Q: What does r2SCAN+rVV10 give for VOSe in Pnma?
A: The formation energy from the elements is -1.63 eV per atom.

Task: estimate the the RPA on the bulk modulus (on r2SCAN's orbitals) result for hexagonal Hf2TeSe in P-6m2.
Answer: bulk modulus in the random-phase approximation 120 GPa

Q: What does r2SCAN+rVV10 give for LaScSnO5 in Pnma?
A: The D_calc is 5.65 g/cm^3 and the cohesion energy is 6.30 eV per atom.

Task: estimate the DFT (PBEsol) result for orthorhombic Ti2CoPd5 in Cmcm.
Answer: D_calc 10.21 g/cm^3, signed distance to the hull of all other phases (positive above) 48 meV per atom and electronic DOS g(E_F) 0.43 per eV per atom

Q: What does r2SCANh give for hexagonal Be2C in P63mc?
A: The formation energy from the elements is -0.15 eV per atom.
In the lab, Be2C (Fm-3m) shows a formation enthalpy of -117.2 kJ/mol (298 K).

Task: estimate the r2SCAN+rVV10 result for monoclinic CuGaGeP3 in P2.
Answer: D_calc 4.44 g/cm^3, signed distance to the hull of all other phases (positive above) 42 meV per atom, cohesion energy 3.88 eV per atom and electronic DOS g(E_F) 0.11 per eV per atom

Q: What does r2SCAN meta-GGA give for hexagonal FeCo7 in P-6m2?
A: The maximum local moment m_max is 2.87 Bohr magnetons, the spontaneous magnetization is 2.03 T, the magnitude of the spin polarisation of the Fermi-level density of states is 71 % and the energy of the lowest non-ferromagnetic order relative to the ferromagnetic state is 139 meV per magnetic atom.

Q: What does r2SCAN+rVV10 give for C4P2F12 in P-1?
A: The formation energy from the elements is -1.54 eV per atom.

Q: What does HSE06+D3 give for triclinic Ti8RuCu2Te in P-1?
A: The magnetization M is 0.00 μ_B/atom.

Task: estimate the B3LYP result for tetragonal BaSrTi2O6 in P4/mmm.
Answer: calculated energy band gap 3.54 eV
In the lab, Ba0.5Sr0.5TiO3 (alloy, Pm-3m) shows an optical gap of 3.2 eV (film, spin-coated at 8000 rpm on Si, annealed at 850 C, Tauc plot from reflectance).

Q: What does r2SCAN+rVV10 give for monoclinic ScRhTe3 in Cm (spin polarisation off)?
A: The formation energy from the elements is -0.91 eV per atom.

Q: What does r2SCAN+U give for orthorhombic LiCu3Mn5O12 in I212121?
A: The bulk modulus B_0 is 158 GPa.

Q: What does r2SCAN meta-GGA give for monoclinic Mn2AlGe2 in C2/m?
A: The maximum local moment m_max is 3.39 Bohr magnetons, the spontaneous magnetization is 0.00 T and the magnitude of the spin polarisation of the Fermi-level density of states is 0.00 %.

Q: What does r2SCAN meta-GGA give for the (107) facet of tetragonal Li3Be2As2Cl in I4/mmm?
A: The surface energy σ is 0.44 J/m^2.

Task: estimate the r2SCAN+rVV10 result for rhombohedral VPt2Sb3 in R-3 (remark: the magnetic order is undecided).
Answer: maximum local moment m_max 2.60 Bohr magnetons, spontaneous magnetization 0.28 T, magnitude of the spin polarisation of the Fermi-level density of states 23 % and energy of the lowest non-ferromagnetic order relative to the ferromagnetic state -1 meV per magnetic atom

Q: What does r2SCAN meta-GGA give for alpha-WB?
A: The formation energy from the elements is -0.38 eV per atom.
Experiment gives it a formation enthalpy of -63 kJ/mol, or -0.326 eV/atom (α, tetragonal Bg α-MoB-type, 298 K).

Task: estimate the r2SCAN+U result for monoclinic Cu3Co9O16 in Cm.
Answer: D_calc 6.24 g/cm^3 and signed distance to the hull of all other phases (positive above) 5 meV per atom

Task: estimate the r2SCAN meta-GGA result for rhombohedral Be13C5N2 in R3m.
Answer: V/N 6.8 A^3/atom

Q: What does r2SCAN+U give for monoclinic ZnSc2CrO6 in C2/c?
A: The D_calc is 4.37 g/cm^3 and the signed distance to the hull of all other phases (positive above) is 137 meV per atom.

Q: What does r2SCAN+U give for monoclinic Cu4VO4 in P21/c?
A: The V/N is 11.5 A^3/atom.

Q: What does r2SCAN+U+rVV10 give for tetragonal Cs2CuFeCl6 in I4/mmm?
A: The magnetization M is 0.30 μ_B/atom.

Q: What does r2SCAN meta-GGA give for monoclinic GdGaO2 in P2/m (remark: the magnetic order is undecided)?
A: The maximum local moment m_max is 6.84 Bohr magnetons, the spontaneous magnetization is 0.00 T, the magnitude of the spin polarisation of the Fermi-level density of states is 2 % and the energy of the lowest non-ferromagnetic order relative to the ferromagnetic state is -3 meV per magnetic atom.

Q: What does r2SCAN meta-GGA give for trigonal V2Ru3Si in P-3m1?
A: The D_calc is 9.24 g/cm^3, the signed distance to the hull of all other phases (positive above) is 15 meV per atom, the cohesion energy is 6.01 eV per atom and the electronic DOS g(E_F) is 0.70 per eV per atom.

Q: What does r2SCAN meta-GGA give for tetragonal Ni3Pt4 in I4/mmm?
A: The formation energy from the elements is -0.13 eV per atom.